First-principles data

1. tetragonal ErNiBC [P4/nmm, tetragonal], (001) slab: RPBE ΔE_ads of undissociated CO at the RPBE level -0.92 eV
2. TbNi3CuSn [R3m], (0001) surface: RPBE ΔE_ads of undissociated CO at the RPBE level -1.70 eV
3. TbNi4In [F-43m], (100) surface: RPBE ΔE_ads of undissociated CO at the RPBE level -1.64 eV